First-principles data

crystal  space group  system  theory  theoretical VBM–CBM gap [eV]
AgAlSTe  Cc  -  r²SCAN+D3(BJ)+SOC  1.96
L12 Pt3Pb  Pm-3m  -  HISS  0.00
GaAlS2Se  #8  -2.4% uniaxial strain along [010]  GW (G₀W₀@HSE06)  3.53
Hg4STe3  R3m  -  HSEsol  0.00